Q: What does hybrid DFT (HSE06) give for LaFe2Si2 (I4/mmm)?
A: The volume is 16.1 Å³ per atom.

Task: estimate the r2SCAN+D3(BJ) result for monoclinic Te2AsPI2 (Pm, #6).
Answer: density 5.513 g/cm³, mean distance to the nearest neighbour 2.774 Å, mean distance from As to its 6 nearest neighbours 2.902 Å and mean distance from P to its 6 nearest neighbours 2.860 Å